Calculations on GaAl7 (space group P4/mmm) with r²SCAN yield an enthalpy of formation of 0.0 eV atom⁻¹. With GGA-PBE, we obtain for Zr2NiSi4 (space group Cmcm) an enthalpy of formation of -0.7 eV atom⁻¹. With GGA-PBE, we obtain for ordered Ba0.5Sr0.5Si2 (space group P-3m1) an enthalpy of formation of -0.4 eV atom⁻¹. With AM05, we obtain for B3SbN2As2 (space group P3m1) (remark: doubtful: it includes the strain energy of another functional's geometry) an enthalpy of formation of 0.2 eV atom⁻¹.